Within PBEsol ΔSCF on r2SCAN+rVV10 geometries, a Cl atom (in Cl2Si; bonded to Si; accepting 2 H bonds from N; one of 2 alike) of the adsorbed product of the step N-H* + N-SiCl3* → (N)2SiCl2* + HCl (earlier: SiCl4 binds at N-H and loses Cl as HCl) on β-Si3N4(0001) with 6.0 NH2 and 6.0 NH per nm² (coverage 0.67 per nm²) (remark: its lab check passed, but had no case like this; the product may have lower forms) is found to have a Cl 2p3/2 BE (vs. E_vac of the adsorbate-free surface, one-point calibration to experiment) of 203.56 eV.